Computed values

At the r2SCAN+rVV10 level, one H2 molecule in densified amorphous SiO2 (at one cell's lowest site, centred 2.64 Å from the nearest atom of the undisturbed glass, closest contact H to O 2.47 Å, at rest) (remark: the glass is a bond-switching model) shows a harmonic wavenumber of the guest with the glass held still (highest mode) of 4370 cm-1, a harmonic wavenumber of the guest with the glass held still (2nd highest mode) of 490 cm-1, a harmonic wavenumber of the guest with the glass held still (3rd highest mode) of 470 cm-1, a harmonic wavenumber of the guest with the glass held still (4th highest mode) of 360 cm-1, a harmonic wavenumber of the guest with the glass held still (5th highest mode) of 320 cm-1 and a harmonic wavenumber of the guest with the glass held still (6th highest mode) of 270 cm-1.